Simulation summary

transition-state theory on optB88-vdW//r2SCAN+rVV10 (no better than guessing on published processes) predicts that the initial uptake of MoO2Cl2 with no inhibitor on clean Ir(111) compared with amorphous HfO2 with an OH density of 6.7 nm⁻² (P_prec = 10 Pa) (remark: r2SCAN+rVV10 missed its lab check on sticking probabilities; first steps on ideal surfaces, not a film's selectivity; one patch of a glass that a learned potential made; the limits are for a further step that takes 1 s or no time; this approach missed its lab check on selectivity; uptake on Ir(111) may be too high) has a lower limit of log10 r_uptake(Ir(111)) − log10 r_uptake(HfO2) at 400 °C of -3.9, a lower limit of log10 r_uptake(Ir(111)) − log10 r_uptake(HfO2) at 550 °C of -6.3, an upper bound of log_10(r_Ir(111)/r_HfO2), r = uptake rate, at 400 °C of 0.0 and an upper bound of log_10(r_Ir(111)/r_HfO2), r = uptake rate, at 550 °C of 0.1.